With GGA-PBEsol, we obtain for Ag3As11 in Cm (-2% biaxial strain in the (001) plane) (remark: doubtful: a label or description may not fit the structure that was computed) an average of the two in-plane principal stresses (tension taken as positive) of -1.448 GPa.

With r²SCAN, we obtain for α-strontium metasilicate (+3.6% biaxial strain parallel to (001), zero out-of-plane strain) an average of the two in-plane principal stresses (tension taken as positive) of 4.879 GPa.

With rev-vdW-DF2, we obtain for ZnHgSeTe in P3m1, trigonal ((001) biaxial strain, ε = +3%) an average of the two in-plane principal stresses (tension taken as positive) of 2.083 GPa.

With r2SCAN+rVV10, we obtain for tungstic oxide in P-42_1m, tetragonal ((100) biaxial strain, ε = -1.5%) an average of the two in-plane principal stresses (tension taken as positive) of -0.552 GPa.

Calculations on IrPtSn4 in P4/mmm (+1.6% biaxial strain in the (001) plane) with r2SCAN+SOC yield an average of the two in-plane principal stresses (tension taken as positive) of 2.461 GPa.

Calculations on zinc peroxide in Pa-3, cubic ((001) biaxial strain, ε = -4.5%) with GGA-PBEsol yield an average of the two in-plane principal stresses (tension taken as positive) of -14.85 GPa.

Calculations on orthorhombic tin(II) sulfide in Pnma, orthorhombic ((001) biaxial strain, ε = -3%) with SCAN+rVV10 yield an average of the two in-plane principal stresses (tension taken as positive) of -1.543 GPa.

With r²SCAN, we obtain for CsCl-type KH in Pm-3m (-2.4% biaxial strain in the (001) plane) an average of the two in-plane principal stresses (tension taken as positive) of -1.443 GPa.

With LDA, we obtain for SnSi4Ge2C in Cm (-1.5% biaxial strain in the (001) plane) an average of the two in-plane principal stresses (tension taken as positive) of -2.318 GPa.

Calculations on In4N2PSb in P3m1, trigonal ((0001) biaxial strain, ε = -3%) with HSEsol yield an average of the two in-plane principal stresses (tension taken as positive) of -4.249 GPa.

Calculations on ordered Mo0.75W0.25O3 in Cm, monoclinic ((001) biaxial strain, ε = +2.4%) with r²SCAN (remark: doubtful: two programs disagree under PBEsol) yield an average of the two in-plane principal stresses (tension taken as positive) of 1.672 GPa.

With GGA-PBEsol, we obtain for AuInTe4 in C2/m (-3% biaxial strain in the (001) plane) (remark: doubtful) an average of the two in-plane principal stresses (tension taken as positive) of -3.811 GPa.

Calculations on WRu3Al2 in P4/mmm, tetragonal ((100) biaxial strain, ε = -1%) with PET-OMat-S (machine-learned potential) yield an average of the two in-plane principal stresses (tension taken as positive) of -3.165 GPa.

With PET-MAD-S 1.6 (machine-learned potential), we obtain for CsH2N in Cm, monoclinic ((100) biaxial strain, ε = +2%) (remark: doubtful: it relaxed to a cell whose proportions differ from the given one's by over 8%) an average of the two in-plane principal stresses (tension taken as positive) of 0.367 GPa.

Calculations on Sn3Si4C3 in R3m (+2% biaxial strain in the (0001) plane) with HISS yield an average of the two in-plane principal stresses (tension taken as positive) of 4.432 GPa.

With GGA-PBEsol, we obtain for Fe3GaAl2 in P4/mmm, tetragonal ((001) biaxial strain, ε = -1.2%) (remark: doubtful) an average of the two in-plane principal stresses (tension taken as positive) of -3.150 GPa.